Simulation summary

Task: estimate the transition-state theory on HSE06-D3(BJ)//r2SCAN+rVV10 result for the reaction O-Co(C5H5)* + NH3 → O-Co(NH2)* + CpH (co-reactant's ligand exchange; following O-H* + CoCp2 → O-Co(C5H5)* + CpH; the grafted Co is bonded to one O and one OH of the surface) on hydroxylated (101) surface of α-cristobalite SiO2, 4.9 OH nm⁻², all single silanols (surface cell area 1.63 nm²) (remark: r2SCAN+rVV10 missed its lab check on barriers; a spin crossing wasn't calculated; the products lie above the transition state; the reference surface isn't in its lowest form).
Answer: log10 of the rate constant of crossing the barrier in s⁻¹ (from the adsorbed state, 100 °C) -13.2, log10 of the rate constant of crossing the barrier in s⁻¹ (from the adsorbed state, 200 °C) -8.0, log10 of the rate constant of crossing the barrier in s⁻¹ (from the adsorbed state, 300 °C) -4.6 and log10 of the rate constant of crossing the barrier in s⁻¹ (from the adsorbed state, 400 °C) -2.2

Q: What does transition-state theory on rev-vdW-DF2//r2SCAN+rVV10 give for the reaction N-AlMeCl* + N2H4 → N-AlCl(NHNH2)* + CH4 (co-reactant's ligand exchange; following N-H* + AlMe2Cl → N-AlMeCl* + CH4; the grafted Al is bonded to one N and two NH2 of the surface) on (0001)-oriented beta-Si3N4 with surface concentrations of 6.0 NH2/nm2 and 6.0 NH/nm2 (1.50 nm² surface cell) (remark: r2SCAN+rVV10 missed its lab check on barriers)?
A: The log10 of the rate constant of crossing the barrier in s⁻¹ (from the adsorbed state, 300 °C) is 0.3 and the log10 of the rate constant of crossing the barrier in s⁻¹ (from the adsorbed state, 400 °C) is 2.0.

Q: What does transition-state theory on rev-vdW-DF2//r2SCAN+rVV10 give for the etch step HBr(g) → Br (on 1 Zr) + H (on 1 O) (HBr splitting its H-Br bond, starting over Zr and O) on monoclinic ZrO2(-111) hydroxylated with 2.3 terminal and 2.3 bridging OH plus 2.3 H2O per nm² (1.33 nm² supercell) (remark: not checked against measurements)?
A: The log10 of the rate constant of crossing the barrier in s⁻¹ (from the adsorbed state, 25 °C) is 11.4, the log10 of the rate constant of crossing the barrier in s⁻¹ (from the adsorbed state, 250 °C) is 12.0 and the log10 of the rate constant of crossing the barrier in s⁻¹ (from the adsorbed state, 600 °C) is 12.3.

Task: estimate the transition-state theory on rev-vdW-DF2//r2SCAN+rVV10 result for the reaction AsH2C(CH3)3(g) + CH3* → AsHC(CH3)3* + CH4(g) (exchange with a surface group; the molecule's H atom bonds to the surface group's C atom, and the rest of the molecule stays on the surface) at a surface In atom on otherwise clean InAs(110) (a neighbouring As bears H, 1.57 nm² cell) (remark: not checked against measurements).
Answer: log10 of the rate constant of crossing the barrier in s⁻¹ (from the adsorbed state, 400 °C) 5.1, log10 of the rate constant of crossing the barrier in s⁻¹ (from the adsorbed state, 550 °C) 6.4 and log10 of the rate constant of crossing the barrier in s⁻¹ (from the adsorbed state, 700 °C) 7.3

Task: estimate the transition-state theory on rev-vdW-DF2//r2SCAN+rVV10 result for the reaction C2H5* + H* → C2H6(g) (recombinative desorption) at two top atoms that face each other across a trough (In-C2H5 and P-H) on InP (110) surface, otherwise clean (surface cell area 1.47 nm²) (remark: r2SCAN+rVV10 missed its lab check on barriers).
Answer: log10 of the rate constant of crossing the barrier in s⁻¹ (400 °C) 5.9, log10 of the rate constant of crossing the barrier in s⁻¹ (550 °C) 7.1 and log10 of the rate constant of crossing the barrier in s⁻¹ (700 °C) 8.0

Task: estimate the transition-state theory on r2SCAN+rVV10 result for the reaction N-AlMe(OiPr)* + NH2 → N-Al(OiPr)(CH2)* + NH3 (hydrogen abstraction by a radical; following N-H* + AlMe2(OiPr) → N-AlMe(OiPr)* + CH4; the grafted Al is bonded to one N and one NH2 of the surface) on (NH2 + H)/AlN(10-10) at a coverage of one NH2 on each surface Al and one H on each surface N (0.93 nm² surface cell) (remark: not checked against measurements).
Answer: log10 of the rate constant of crossing the barrier in s⁻¹ (from the adsorbed state, 400 °C) 11.4

Task: estimate the transition-state theory on RPBE//r2SCAN+rVV10 result for the reaction BCl2* + H* → BCl* + HCl(g) (elimination from an adsorbed fragment; the group's Cl leaves with the other site's H, and its B atom bonds to that site) at neighbouring atoms of two dimers in one row (Ge-BCl2 and Ge-H) on otherwise hydrogen-terminated Ge(001) 2x1 surface (surface cell area 2.56 nm²) (remark: not checked against measurements; a higher saddle may lie on the way).
Answer: log10 of the rate constant of crossing the barrier in s⁻¹ (300 °C) -7.5, log10 of the rate constant of crossing the barrier in s⁻¹ (400 °C) -4.3 and log10 of the rate constant of crossing the barrier in s⁻¹ (500 °C) -2.0

Q: What does transition-state theory on HSE06-D3(BJ)//r2SCAN+rVV10 give for the reaction O-ZnEt* + H2O → O-Zn(OH)* + C2H6 (co-reactant's ligand exchange; following O-H* + ZnEt2 → O-ZnEt* + C2H6; the grafted Zn is bonded to one O and one OH of the surface) on hydroxylated rutile SnO2(110) with 4.7 on-top OH and 4.7 bridging OH per square nanometre (surface cell area 1.29 nm²) (remark: r2SCAN+rVV10 missed its lab check on barriers; a lower path may exist; sensitive to the slab's thickness)?
A: The log10 of the rate constant of crossing the barrier in s⁻¹ (from the adsorbed state, 300 °C) is 3.5 and the log10 of the rate constant of crossing the barrier in s⁻¹ (from the adsorbed state, 400 °C) is 4.9.

Q: What does transition-state theory on rev-vdW-DF2//r2SCAN+rVV10 give for the reaction Ga(C2H5)3(g) → Ga(C2H5)2* + C2H5* (dissociative adsorption; Ga(C2H5)2 goes to the Si rest atom and C2H5 to the Si adatom) at an adatom and the nearest rest atom (bare Si and bare Si) on clean silicon (111) surface with a 2×2 array of adatoms (surface cell area 1.54 nm²) (remark: r2SCAN+rVV10 missed its lab check on barriers)?
A: The log10 of the rate constant of crossing the barrier in s⁻¹ (from the adsorbed state, 400 °C) is 10.8, the log10 of the rate constant of crossing the barrier in s⁻¹ (from the adsorbed state, 600 °C) is 11.3, the log10 of the rate constant of crossing the barrier in s⁻¹ (from the adsorbed state, 800 °C) is 11.5 and the log10 of the rate constant of crossing the barrier in s⁻¹ (from the adsorbed state, 1000 °C) is 11.7.

Q: What does transition-state theory on r2SCAN+rVV10 give for the reaction OH* + H2O2 → OOH* + H2O (surface group's replacement) on hydroxylated β-Ga2O3(010), with 5.8 terminal OH and 5.8 bridging OH per nm² (1.37 nm² cell) (remark: not checked against measurements; the products lie above the transition state)?
A: The log10 of the rate constant of crossing the barrier in s⁻¹ (from the adsorbed state, 100 °C) is 8.3, the log10 of the rate constant of crossing the barrier in s⁻¹ (from the adsorbed state, 200 °C) is 9.2, the log10 of the rate constant of crossing the barrier in s⁻¹ (from the adsorbed state, 300 °C) is 9.8 and the log10 of the rate constant of crossing the barrier in s⁻¹ (from the adsorbed state, 400 °C) is 10.2.

Task: estimate the transition-state theory on rev-vdW-DF2//r2SCAN+rVV10 result for the reaction Ni(CO)4 → Ni(CO)3* + CO* (dissociative adsorption) on W(110) clean surface (surface cell area 1.13 nm²) (remark: r2SCAN+rVV10 missed its lab check on barriers; a lower path may exist).
Answer: log10 of the rate constant of crossing the barrier in s⁻¹ (from the adsorbed state, 100 °C) 10.3, log10 of the rate constant of crossing the barrier in s⁻¹ (from the adsorbed state, 200 °C) 10.8, log10 of the rate constant of crossing the barrier in s⁻¹ (from the adsorbed state, 300 °C) 11.2 and log10 of the rate constant of crossing the barrier in s⁻¹ (from the adsorbed state, 400 °C) 11.5

Q: What does transition-state theory on r2SCAN+rVV10 give for the reaction O-H* + Ta(NtBu)(NMe2)3 → O-Ta(NtBu)(NMe2)2* + HNMe2 (first ligand exchange) on hydroxylated Al2O3(0001) of the α phase, with 15.3 bridging OH groups per nm² (1.37 nm² surface cell) (remark: this method missed its lab check on barriers; a lower path may exist)?
A: The log10 of the rate constant of crossing the barrier in s⁻¹ (from the adsorbed state, 100 °C) is 2.6, the log10 of the rate constant of crossing the barrier in s⁻¹ (from the adsorbed state, 200 °C) is 4.6, the log10 of the rate constant of crossing the barrier in s⁻¹ (from the adsorbed state, 300 °C) is 5.9 and the log10 of the rate constant of crossing the barrier in s⁻¹ (from the adsorbed state, 400 °C) is 6.8.

Q: What does transition-state theory on r2SCAN+rVV10 give for the reaction Si2H6(g) → Si2H5* + H* (dissociative adsorption; Si2H5 goes to the Ge atom and H to the Si atom) at the two atoms of one dimer (bare Si and bare Ge) on clean Si0.5Ge0.5(001)-(2×1) surface of a layer commensurate with the silicon lattice (−2.0% in-plane strain) (surface cell area 2.36 nm²) (remark: this method missed its lab check on barriers; one random arrangement of the alloy)?
A: The log10 of the rate constant of crossing the barrier in s⁻¹ (from the adsorbed state, 800 °C) is 10.1 and the log10 of the rate constant of crossing the barrier in s⁻¹ (from the adsorbed state, 1000 °C) is 10.3.

Task: estimate the transition-state theory on rev-vdW-DF2//r2SCAN+rVV10 result for the ligand transfer F* + AlCl(CH3)2 → Cl* + AlF(CH3)2, which hands Cl to the added Zr atom (originally bonded to 6 F) on β-ZrF4(100) with one added ZrF4 unit (surface unit cell of 1.54 nm²) (remark: r2SCAN+rVV10 missed its lab check on barriers; a higher saddle may lie on the way; a lower path may exist; the products lie above the transition state; the saddle may be that of another motion).
Answer: log10 of the rate constant of crossing the barrier in s⁻¹ (from the adsorbed state, 150 °C) 8.6, log10 of the rate constant of crossing the barrier in s⁻¹ (from the adsorbed state, 250 °C) 9.5 and log10 of the rate constant of crossing the barrier in s⁻¹ (from the adsorbed state, 350 °C) 10.0

Q: What does transition-state theory on rev-vdW-DF2//r2SCAN+rVV10 give for the etch step (*NH)(*O)SiF2 + HF(g) + H2O(g) → (*O)SiF3···*NH2 + H2O(g) (HF adding across the Si-N back bond, with H2O as the proton's relay; once the site has reacted with 1 HF) on amorphous Si2N2O with 1.7 NH2, 3.4 OH and 3.4 NH per nm² (at the Si that starts bonded to F at 1.58, F at 1.60, O at 1.62 and N at 1.68 Å, 1.18 nm² cell) (remark: r2SCAN+rVV10 missed its lab check on barriers; a higher saddle may lie on the way; a lower path may exist; its edge-sharing tetrahedra may be unusually reactive; one patch of a glass that a learned potential made; one site of one small amorphous model; the surface is metastable, as it has a lower form)?
A: The log10 of the rate constant of crossing the barrier in s⁻¹ (from the adsorbed state, 25 °C) is -17.0, the log10 of the rate constant of crossing the barrier in s⁻¹ (from the adsorbed state, 250 °C) is -4.9 and the log10 of the rate constant of crossing the barrier in s⁻¹ (from the adsorbed state, 600 °C) is 1.5.

Task: estimate the transition-state theory on RPBE//r2SCAN+rVV10 result for the etch step *OH + *OH → *O + H2O(g) (H2O forming from OH and a neighbouring OH; once the site has reacted with 2 HF) on adsorbate-free rutile GeO2(110) (1.07 nm² supercell) (remark: not checked against measurements; sensitive to the slab's thickness; the initial surface may have a lower form; the products lie above the transition state).
Answer: log10 of the rate constant of crossing the barrier in s⁻¹ (25 °C) -16.9, log10 of the rate constant of crossing the barrier in s⁻¹ (250 °C) -3.8 and log10 of the rate constant of crossing the barrier in s⁻¹ (600 °C) 3.2